DFT results

Bi incorporated on the Li sublattice (Bi_Li) in ferroelectric lithium niobate in R3c (1 in 8) was studied in DFT-r2SCAN (remark: doubtful: the moment doesn't fit the electron count, so bands are partly filled on this k-mesh), where its total spin magnetic moment of the cell equals 0.741 Bohr magnetons and its largest local magnetic moment (spin contribution) equals 0.072 Bohr magnetons.
Within PBEsol+D3, a neutral P vacancy (site 2 of 2) in In8N3P2As3 in Pm (32-atom cell) (remark: doubtful) is found to have a total spin magnetic moment of the cell of 0.004 Bohr magnetons and a largest local magnetic moment (spin contribution) of 0.001 Bohr magnetons.
Within DFT-r2SCAN, a neutral Cr-on-Ti antisite (site 1 of 2) in AgCrTiS4 in P2 (28-atom cell) (remark: doubtful: the moment doesn't fit the electron count, so bands are partly filled on this k-mesh) is found to have a total spin magnetic moment of the cell of 14.15 Bohr magnetons and a largest local magnetic moment (spin contribution) of 2.846 Bohr magnetons.
V4 W3 in I4/mmm was studied in PET-OMAD-S (machine-learned potential), where its lowest zone-centre optic mode frequency (negative when imaginary) equals 52.04 cm^-1.
Within vdW-DF-cx, Zr3NiCu2Al3 in P-62m is found to have a density of states within about 0.4 eV of the Fermi energy of 0.586 states/eV per atom.
A 2D slab of manganese disulfide (MnS2) in P-3m1 (1 layer) was studied in DFT (LDA), where its density of states within about 0.2 eV of the Fermi energy equals 0.510 states/eV per atom, its spin polarization near the Fermi level equals -24.33 %, its largest local magnetic moment (spin contribution) equals 2.327 Bohr magnetons, its magnetocrystalline anisotropy energy E_MCA (positive favors an easy axis) equals -0.081 meV atom⁻¹, its MAE per unit area of the film (positive for easy axis) equals -0.458 mJ/m² and its orbital part of the moment on the most strongly magnetic element equals -0.005 Bohr magnetons.
Within SevenNet-l3i5 (machine-learned potential), a neutral Se-on-S antisite (site 1 of 2) in Cd4SSe3 in Pm (32-atom cell, from the pure elements) is found to have a defect formation enthalpy ΔH_f of 0.0 eV.
S incorporated on the P sublattice (S_P) in As3 Ga4 P1 in P-4m2 (1 in 4) was studied in DFT (LDA) (remark: doubtful: it includes the strain energy of another functional's geometry), where its substitution energy E_sub equals 0.2 eV.
Within DFT-r2SCAN, S substituting for Te (site 1 of 2) in Sc8SiAs3Te4 in R-3m (1 in 8) is found to have a density of states within about 0.4 eV of the Fermi energy of 0.389 states/eV per atom.
Within DFT-HSE06, a (11-20) slab of Ga2 In1 Rh1 Sc4 in R-3m (7.1 Å film) is found to have a workfunction of 4.0 eV.
Within DFT-r2SCAN, a neutral missing Cd atom (v_Cd) in Cd3 Mg1 O6 Zn2 in R3 (24-atom cell, from the pure elements) is found to have a defect formation enthalpy ΔH_f of 5.5 eV.
Al incorporated on the Ge sublattice (Al_Ge) in zinc germanium arsenide (ZnGeAs2) in P-4m2 (1 in 8) was studied in DFT (LDA) (remark: doubtful: it includes the strain energy of another functional's geometry), where its substitution energy E_sub equals -0.6 eV.
Within OFR2, Co3GaAl3 in R-3m is found to have a density of states within about 0.4 eV of the Fermi energy of 0.469 states/eV per atom, a spin polarization near the Fermi level of 19.53 % and a largest local magnetic moment (spin contribution) of 0.302 Bohr magnetons.
Within DFT-HSE06, the (100) surface of Cu8Se in I4/mmm (3.9 Å film) is found to have a calculated VBM–CBM gap of 0.0 eV.
Bi incorporated on the Sb sublattice (Bi_Sb) in La1 Ni1 Rh1 Sb1 Sn1 in Cmme (1 in 6) was studied in rev-vdW-DF2, where its density of states within about 0.4 eV of the Fermi energy equals 0.590 states/eV per atom.
A neutral missing O atom (v_O) (next to 1 Al, 2 Ga and 1 Mg) in Al1 Ga3 Mg2 O8 in C2/m (28-atom cell, from the pure elements) was studied in SevenNet-0+D3(BJ) (machine-learned potential), where its defect formation enthalpy ΔH_f equals 5.6 eV.